bare Cu(111) vs. AlN(0001) with θ(NH2) = 0.75 and θ(NH3) = 0.25 per top Al atom, initial uptake of (cyclopentadienyl)tris(dimethylamido)hafnium with no inhibitor, precursor at 10 Pa by transition-state theory on r2SCAN+rVV10 (no better than guessing on published processes) (remark: this method missed its lab check on sticking probabilities; first steps on ideal surfaces, not a film's selectivity; this approach missed its lab check on selectivity; uptake on AlN may be too high; uptake on Cu(111) may be too high) → log10(R_Cu(111)/R_AlN) for uptake at 150 °C 25.0, log10(R_Cu(111)/R_AlN) for uptake at 250 °C 21.7, log10(R_Cu(111)/R_AlN) for uptake at 350 °C 18.9